| Crystal | Space group | Case | Theory | d(Al–N) of the most stretched bond at shear strain γ = 17.5% [Å] | d(Al–N) of the most stretched bond at shear strain γ = 21% [Å] | d(Al–N) of the most stretched bond at shear strain γ = 22.8% [Å] | d(Al–N) of the most stretched bond at shear strain γ = 24.5% [Å] |
|---|---|---|---|---|---|---|---|
| AlN | P63mc | ordered alloy with Mg on 1 of 8 Al sites, wurtzite structure, neutral Al7MgN8 cell of symmetry P3m1, in shear on (10-10) along [-12-10], other stresses relaxed | r2SCAN | 1.936 | 1.936 | 1.933 | 1.926 |